Simulation summary

compound & case & theory & remark & QTAIM charge of the attacked Si center [e] & Bader charge q(C) of the leaving atom [e] & Bader effective charge of the N atom originating from the molecule [e] & Bader effective charge of the H atom that undergoes transfer [e] \\
\hline
hydrogenated amorphous SiCN with 39 atomic percent hydrogen (simulated as Si$_{36}$N$_{22}$C$_{28}$H$_{54}$) & reaction Si-CH3 + NH3 → Si-NH2 + CH4 of one molecule with one Si-CH3 bond, at one 1.87 Å bond picked for a low transition state, with the attacked Si bonded to 2 N and 2 C, and the leaving C to 3 H and 1 Si at angles of 109°, 110° and 114° to the bond, with the molecule beside it, before it reacts & r2SCAN+rVV10 & the glass is a bond-switching model & 2.91 & -0.71 & -1.23 & 0.37 \\